crystal, system, theory, remark, "nearest-neighbour distance d_NN of Co (neighbour: O), charge +4 [Å]", off-centre displacement of the Co atom at charge +4 [Å], "nearest-neighbour distance d_NN of Co (neighbour: O), charge +2 [Å]", off-centre displacement of the Co atom at charge +2 [Å], "nearest-neighbour distance d_NN of Co (neighbour: O), charge 0 [Å]", off-centre displacement of the Co atom at charge 0 [Å]
rhombohedral perovskite AlLaO3, Co_Al, DD-RSH-CAM, this charge state isn't settled, 1.78, 0.28, 1.88, 0.05, 1.92, 0.00